First-principles data

1. HfO2 covered by crystalline HfZrN2, with 4.5 O/nm² at the interface: r2SCAN with HSE06 band edges (remark: a learned potential made the glass; doubtful) p-type SBH 3.92 eV
2. R3m GeTe(11-20) on I-42d ZnGeP2(110): r2SCAN+rVV10 W_sep 0.69 J m⁻², shortest distance across the interface 2.41 Å, interfacial dipole energy -0.25 eV
3. BeNb on amorphous Al2O3: r2SCAN with HSE06 band edges (remark: a learned potential made the glass; doubtful) p-type SBH 4.547 eV
4. cubic RuSi(100) with a NaCl-type TbAs(100) overlayer: r2SCAN+rVV10 shortest distance across the interface 2.43 Å, interfacial dipole energy -0.67 eV
5. rhombohedral LaCuO2(01-12) with a CsCl-type ErMg(100) overlayer: r2SCAN+rVV10 shortest distance across the interface 2.10 Å, interfacial dipole energy 1.06 eV
6. Al0.9Ca0.1O1.45/4H-SiC insulator-semiconductor interface: dielectric-dependent PBE0 (remark: a learned potential made the glass) calculated Eg of the dielectric 7.079 eV
7. TiN/AlN(10-10) metal-semiconductor junction: r2SCAN with HSE06 band edges (remark: this method failed its lab check) n-type SBH 2.83 eV, p-type SBH 2.78 eV
8. monoclinic ZrS3(001) with a 3C-Ag(110) overlayer: r2SCAN+rVV10 shortest distance across the interface 2.58 Å, interfacial dipole energy -0.71 eV
9. Ir(001) on NiGe(011) (MnP structure): r2SCAN+rVV10 (remark: this method failed its lab check) W_sep 3.84 J m⁻², work of adhesion (lesser of the work of separation and twice the metal surface energy) 3.84 J m⁻², equilibrium contact angle 85 deg
10. Al2O3 covered by crystalline VN, with 7 O/nm² at the interface: r2SCAN with HSE06 band edges (remark: a learned potential made the glass; doubtful) p-type SBH 2.228 eV
11. Zr2Rh/Si(111) metal-semiconductor junction: r2SCAN with HSE06 band edges (remark: this method failed its lab check) n-type SBH 0.32 eV, p-type SBH 0.80 eV
12. F-43m AgI(110) on P-4m2 HgCdTe2(100) [zincblende (110)], fit 2: HSE06 (remark: not checked against measurements) Ev(AgI) - Ev(HgCdTe2) -0.57 eV, Ec(AgI) - Ec(HgCdTe2) 1.25 eV
13. hexagonal SrCuAs(0001) with a hexagonal NbSi2(0001) overlayer: r2SCAN+rVV10 shortest distance across the interface 3.02 Å, interfacial dipole energy 1.87 eV
14. orthorhombic perovskite YScO3(110) on layered perovskite Ca3Ti2O7(110): r2SCAN+rVV10 with HSE06 band edges Ev(YScO3) - Ev(Ca3Ti2O7) 0.47 eV, Ec(YScO3) - Ec(Ca3Ti2O7) 2.75 eV
15. Al substituting for Si at the C49-TiSi2(021)/Si(110) interface, 0.6×10¹⁴ per cm²: r2SCAN (remark: an idealized interface; this method failed its lab check) n-type SBH modulation by the interfacial dopant, relative to the undoped contact 0.05 eV
16. RuAl(110)–Pd2Si(10−11) interface: r2SCAN+rVV10 (remark: this method failed its lab check) W_sep 3.63 J m⁻², work of adhesion (lesser of the work of separation and twice the metal surface energy) 3.63 J m⁻², equilibrium contact angle 70 deg
17. orthorhombic MoP2(021)/monoclinic ZnSiO3(110): r2SCAN+rVV10 with HSE06 band edges (remark: this method failed a lab check: a barrier's change between two metals on one substrate) n-type SBH 2.58 eV, p-type SBH 2.97 eV
18. interface of AlGaSb (Al fraction 0.5) with InPSb (Sb fraction 0.375), pseudomorphic on InAs(001): HSE06 + SOC Ec(InP0.625Sb0.375) - Ec(Al0.5Ga0.5Sb) -0.850 eV, Ev(Al0.5Ga0.5Sb) - Ev(InP0.625Sb0.375) 0.203 eV, calculated band gap of Al0.5Ga0.5Sb 1.177 eV, calculated band gap of InP0.625Sb0.375 0.531 eV
19. cubic VFeSb(110) on cubic ZrO2(110): r2SCAN+rVV10 with HSE06 band edges Ev(VFeSb) - Ev(ZrO2) 3.04 eV, Ec(VFeSb) - Ec(ZrO2) -0.52 eV
20. Y2O3/Si(001) insulator-semiconductor interface: r2SCAN with dielectric-dependent hybrid r2SCAN band edges (remark: a learned potential made the glass; this method failed its lab check) Ev(Si) - Ev(Y2O3) 3.19 eV, Ec(Y2O3) − Ev(Si) 2.59 eV; vs measured: the interface of Si with Y2O3: valence band offset = 1.6 eV (Si's edge is the higher, film, XPS)
21. HfSiO4 covered by Ti3Nb: r2SCAN with HSE06 band edges (remark: a learned potential made the glass; doubtful) p-type SBH 4.773 eV
22. trigonal SiO2(10-10) on rhombohedral Ga2O3(01-12): r2SCAN+rVV10 with HSE06 band edges Ev(SiO2) - Ev(Ga2O3) -0.54 eV, Ec(SiO2) - Ec(Ga2O3) 2.69 eV; vs measured: the interface of Ga2O3 with SiO2 (amorphous): conduction band offset = 3.63 eV (SiO2's edge is the higher, film, PEALD SiO2 deposited at 300 °C, XPS); the interface of SiO2 with Ga2O3: valence band offset = 0.43 eV (in size, plasma-enhanced ALD SiO2 film, XPS)
23. Al3Sc(111)–TiC(110) interface: r2SCAN+rVV10 interfacial separation 1.66 Å
24. orthorhombic FeP2(001) with a trigonal Ag2F(10-10) overlayer: r2SCAN+rVV10 shortest distance across the interface 1.89 Å, interfacial dipole energy 0.32 eV
25. monoclinic La2Si2O7(001) on trigonal La2O3(0001): r2SCAN+rVV10 with HSE06 band edges Ev(La2Si2O7) - Ev(La2O3) -0.80 eV, Ec(La2Si2O7) - Ec(La2O3) 0.87 eV
26. Zr2Rh on c-BN(001): r2SCAN with HSE06 band edges (remark: this method failed its lab check) n-type SBH 3.68 eV, p-type SBH 2.10 eV
27. Re(0001)–Si2N2O(110) interface: r2SCAN+rVV10 interfacial separation 1.95 Å
28. cubic TiC(100)/cubic BaTe(100): r2SCAN+rVV10 with HSE06 band edges (remark: this method failed a lab check: a barrier's change between two metals on one substrate) n-type SBH 1.39 eV, p-type SBH 0.65 eV
29. Mo0.5W0.5Se2/MoSSe van der Waals heterostructure: r2SCAN+rVV10 with HSE06 band edges Ec(Mo0.5W0.5Se2) - Ec(MoSSe) -0.019 eV
30. Mo0.25W0.75S2/ZrSSe van der Waals heterostructure: r2SCAN+rVV10 interlayer binding energy per unit area 15.86 meV/Å², interlayer spacing 3.374 Å, interface dipole potential step -0.058 eV
31. C2/m Al2O3(100) on I-42d ZnSiAs2(100): r2SCAN+rVV10 with HSE06 band edges Ev(Al2O3) - Ev(ZnSiAs2) -2.47 eV, Ec(Al2O3) - Ec(ZnSiAs2) 2.47 eV
32. amorphous SiO2/predominantly crystalline HfO2 with an oxide layer of 75% dysprosium and 25% calcium: r2SCAN with HSE06's opening (remark: a learned potential made the glass; 4f levels left out) calculated slab band-gap energy 4.920 eV